Computed values

We ran GGA-PBE on MoOS (space group No. 216) (under +5.4% shear between [001] and [110]) and found that its net magnetic moment is 0.7 μB/atom. When HfNb3Si3Ge (space group No. 6) (uniaxial [010] strain of +0.5%) is calculated with GGA-PBE, the density of states within about 0.2 eV of the Fermi level is 0.574 states/eV per atom, the energy relative to the unstrained cell is 0.207 meV/atom and the uniaxial stress, positive in tension is 0.773 GPa. We ran SevenNet-l3i5 (machine-learned potential) on Ta2NbN3 (space group R32) (+1.6% biaxial strain in the (10-10) plane) and found that its volume is 11 Å³/atom. When SnPbSi2Ge4 (space group No. 82) (-2% (001) biaxial strain) is calculated with DFT-LDA, the volume is 23 Å³/atom. We ran GGA-PBE on GeSi3 (space group P3m1) and found that its lowest optical phonon at the zone centre (negative if imaginary) is 87.68 cm⁻¹. We ran PBE+D3(BJ) on Hf2SSeTe2 (space group No. 156) (ordered, space group P3m1, 30% unlike pairs) and found that its density is 7.788 g/cm³, its mean distance to the nearest neighbour is 2.707 Å, its lattice constant a is 3.754 Å and its lattice constant c is 25.27 Å. When HfMoTi2O8 (space group No. 65) is calculated with BLYP, the density of states within about 0.4 eV of the Fermi level is 0.307 states/eV per atom, the spin polarisation near the Fermi level is 63.17 % and the largest spin moment on one atom is 1.364 μB. When a free-standing 2D crystal of BiSbSe3 is calculated with revPBE, the calculated band gap is 0.7 eV. We ran r2SCAN+rVV10 on Mn3Te4 (space group No. 166) and found that its density of states within about 0.2 eV of the Fermi level is 0.488 states/eV per atom, its spin polarisation near the Fermi level is 46.60 % and its largest spin moment on one atom is 3.601 μB. We ran PW91 on a free-standing 2D crystal of SnSiSSe3 (remark: doubtful) and found that its electron affinity is 5.7 eV. When Zn3Se2Te (space group No. 186) is calculated with r²SCAN, the volume is 25 Å³/atom. When In5Ga3S8 (space group P3m1) is calculated with MACE-MPA-0+D3(BJ) (machine-learned potential), the elastic constant C44 is 9.72 GPa and the Poisson's ratio (Hill average) is 0.222. We ran GGA-PBEsol on InGa2As2Sb (space group P3m1) (+2.4% uniaxial strain along [1-100], other dimensions held) and found that its energy relative to the unstrained cell is 4.212 meV/atom and its uniaxial stress, positive in tension is 2.171 GPa. Measurements on SrCl2 (Fm-3m) find a Poisson's ratio of 0.292, a longitudinal speed of sound of 4.152 km/s (fluorite, 300 K, isotropic Hill average from single-crystal constants, pulse ultrasonic elastic constants), a transverse speed of sound of 2.168 km/s (fluorite, 300 K, isotropic Hill average from single-crystal constants, pulse ultrasonic elastic constants) and a Debye temperature of 224 K (fluorite, calorimetric, from low-temperature specific heat). When fluorite-type SrCl2 (space group Fm-3m) is calculated with GGA-PBEsol, the Poisson's ratio (Hill average) is 0.328, the longitudinal speed of sound in a polycrystal is 4.267 km/s, the transverse speed of sound in a polycrystal is 2.161 km/s and the elastic Debye temperature is 238.8 K. When PbMgSeTe (space group No. 160) (constrained to the PbCdSeTe lattice) is calculated with GGA-PBEsol, the lowest optical phonon at the zone centre (negative if imaginary) is 59.12 cm⁻¹. We ran r²SCAN on Ag5AsBr2 (space group No. 166) (at a pressure of 0.5 GPa) and found that its density of states within about 0.2 eV of the Fermi level is 0.169 states/eV per atom. We ran PBE+U on CoZn3Fe8O16 (space group No. 115) and found that its formation energy is -1.7 eV/atom. When CaMnAsBi (space group I4/mmm) is calculated with r²SCAN, the calculated band gap is 0.0 eV. We ran GGA-PBE on In2NP (space group No. 156) and found that its formation energy is 0.1 eV/atom. We ran MACE-MPA-0 (machine-learned potential) on Mo3FeN4 (space group No. 10) (uniaxial [010] strain of +3%) and found that its volume is 10 Å³/atom. We ran GGA-PBEsol on HfZrN2 (space group No. 187) (+2.4% biaxial (0001) strain at constant perpendicular cell length) (remark: doubtful) and found that its mean Fermi velocity is 4.635 10⁵ m/s. We ran DFT-LDA on Sr2HfTiO6 (space group No. 38) (input structure: Amm2 (No. 38)) (remark: doubtful) and found that its hole mass (harmonic mean over directions) is 1.355 m_e. We ran Buckingham (force field) on anatase titania (+3% (001) biaxial strain) and found that its lowest optical phonon at the zone centre (negative if imaginary) is 227.4 cm⁻¹. We ran GGA-PBEsol on VSn2 (space group No. 181) (uniaxial [0001] strain of +3.6%) and found that its mean transverse strain is -0.735 %.